Calculated properties

Q: What does transition-state theory on optB88-vdW//r²SCAN+rVV10 give for the reaction O-[C5H13O2Si]* + MoOCl4 → O-MoCl4(O[C5H13O2Si])* at a full inhibitor layer of trimethoxy(propyl)silane (bound by Si(nPr)(OMe)3 + H* → SiC5H13O2* + CH4O; 2.8 per nm²), less one molecule per cell, on non-crystalline SiO₂ with 4.1 surface OH groups per square nanometer (supercell area 1.45 nm², p_gas = 10 Pa) (remark: not checked against measurements; an unconfirmed saddle; one patch of a glass that a learned potential made; the slab has a lower form; with estimated vibrations)?
A: The log10 of the rate constant of the reaction from the adsorbed state in s⁻¹ (400 °C) is -6.7.